DFT results

K2CeInBr8 (P2/m)
functional: r2SCAN+U
magnetisation: 0.026 T

MgNi15Al4 (P4/mmm)
functional: r²SCAN
magnetisation: 0.26 T
spin polarisation at Fermi level: -59 %